First-principles data

## hexagonal La2O3 [P-3m1], Si on La's site next to interstitial O, charge 0, spin 1/2, about C1 symmetry, nucleus: La with 7 O at 2.37 to 2.72 Å, 2.49 Å from the atom with the most spin
DD-PBE0 on HSE06 geometries results
remark: this charge is never the stable one
Voronoi atomic spin population ρ: 0.018 electrons

## Ti substitutional at the S site of freestanding single-layer 1T-HfS2
rev-vdW-DF2 results
remark: such values missed their lab check
double donor level (+1/+2) above E_v: 0.42 eV
double donor level (+1/+2) below E_c: 0.80 eV
(+2/+1) charge transition level relative to the vacuum level: -6.10 eV

## Al_6 on a bare (110)-oriented rutile TiO2 substrate, most stable configuration found, no reaction with the surface
HSE06+D3(BJ)//r2SCAN+rVV10 results
remark: the same calculation in r2SCAN+rVV10 missed its lab check; an atom lies within the surface; a much lower form counts as reacted only by a slightly stretched bond; includes the cost of raising sunken adatoms to the surface; the intact adatom is only metastable; rests on an intact structure that is metastable against reacting with the surface; the program warned about an electronic state; depends on the slab's thickness
energy per atom to break the cluster up completely into isolated adatoms on the surface: -0.99 eV

## MoH2Cp2 adsorbed on Mo(110) precovered with 11.4 H per nm², surface cell area 1.75 nm²
rev-vdW-DF2 results
remark: this method missed its lab check on clean surfaces; an adsorbate's ring lies on the surface, and has nearly left its metal; an adsorbed state may be short-lived; it may split as it lands
adsorption energy penalty vs. the clean surface (positive = weaker binding): 1.06 eV

## amorphous GeSe2, reaction Se-Se + H2S → Se-SH + H-Se of one molecule with one Se-Se bond, at one 2.36 Å bond picked as typical, with the attacked Se bonded to 1 Ge and 1 Se, and the leaving Se to 1 Se and 1 Ge at an angle of 101° to the bond
r2SCAN+rVV10 results
remark: a learned potential made the glass
computed E_g(Γ) before the molecule arrives: 1.17 eV
computed cell bandgap at the Γ point with the molecule adjacent, prior to reaction: 1.18 eV
computed E_g (supercell, Γ, product state): 1.18 eV

## HfO2(001) (monoclinic, clean surface), C atom (bonded to H, 2 C and Ru, and to Hf of the surface; one of 2 alike) of intact adsorbed Ru(EtCp)2, coverage = 0.95/nm2
HSE06 ΔSCF on r2SCAN+rVV10 geometries results
remark: not checked against measurements; the surface is metastable, as it has a lower form; partly dissociated, with a bond stretched by over 18%; a bond of the surface opens
core-level C 1s binding-energy shift (relative to C bonded to H, 2 C and Ru in gaseous Ru(EtCp)2, a mean over 2 such atoms): 0.19 eV

## amorphous In-Ga oxide (In:Ga = 1:5), hydroxyl's O at interstitial H (charge +1)
LAK ΔSCF on r2SCAN geometries results
remark: a learned potential made the glass; without the cell's charged background, about 0.2 eV higher per unit of positive charge; some sites include a lasting rearrangement of the glass
O 1s XPS binding energy shift from the oxygen average of the defect-free film, mean of the 4 sites coordinated to 1 In and 2 Ga: 1.53 eV

## amorphous In-Ga-Zn oxide (In:Ga:Zn = 1:3:6), O atom (bonded to 2 In and 2 Zn; 3.35 Å from the defect) at interstitial H (charge -1; as a hydroxyl; nearest metals Zn at 2.3 Å, Zn at 2.3 Å, Zn at 2.6 Å, Zn at 2.7 Å and In at 2.8 Å)
LAK on r2SCAN geometries results
remark: such values missed their lab check; a learned potential made the glass; metals trap two of the electrons, and in HSE06 such forms are almost never as stable as charge +1
¹⁷O QCC (C_Q): -1.71 MHz

## gas-phase ion-pair formation e⁻ + GaMe2(hmds) → GaMe2⁺ + hmds⁻ + e⁻, hmds: bis(trimethylsilyl)amido
ωB97M-V//ωB97X-D3(BJ) results
remark: not checked against measurements
thermodynamic threshold (T = 0 K): 7.43 eV

## vacancy on an O site near the interface of SiO2 with polar-face 4H-SiC (structure model 3), 4H-SiC(000-1)/a-SiO2, C face, interface 2, 4.4 Å into a-SiO2, site coordinated by 2 Si
TASK results
remark: one site in one model; a metastable level in HSE06; the same calculation in HSE06 missed its lab check
defect level (+2/+1) above E_V of 4H-SiC: 0.04 eV

## one Re atom on a free-standing 1H-WS2 sheet with an O impurity on one S site of the upper surface, relaxed adsorption configuration, approached from below
r2SCAN+rVV10 results
remark: this method missed its lab check
Δz from the sheet mid-plane (positive upward): -2.82 angstrom

## HfC [Fm-3m], tensile loading in the [110] direction, uniaxial stress state
r2SCAN results
remark: past the first instability in r2SCAN
lateral strain ε_lat normal to the plane containing the load axis and [001] at 17.5% longitudinal tensile strain: -2.1 %
lateral strain ε_lat normal to the plane containing the load axis and [001] at 20% longitudinal tensile strain: -2.3 %
lateral strain ε_lat normal to the plane containing the load axis and [001] at 22.5% longitudinal tensile strain: -2.4 %
lateral strain ε_lat normal to the plane containing the load axis and [001] at 25% longitudinal tensile strain: -2.6 %
lateral strain ε_lat normal to the plane containing the load axis and [001] at 27.5% longitudinal tensile strain: -2.9 %
lateral strain ε_lat normal to the plane containing the load axis and [001] at 30% longitudinal tensile strain: -3.1 %